* α-cristobalite SiO2(101) surface with 4.9 single silanol groups per nm², band of the C-C stretch of CH2 bonded to C and Si (mixed with the C-C stretch of CH3 bonded to C; one mode per cell) at the reacting site after the step O-H* + Si(nPr)(OMe)3 → O-Si(nPr)(OMe)2* + MeOH, 1.6 nm² per periodic cell: r2SCAN+rVV10 (remark: such values missed their lab check in r2SCAN+rVV10; the product may have lower forms) harmonic wavenumber 891 cm⁻¹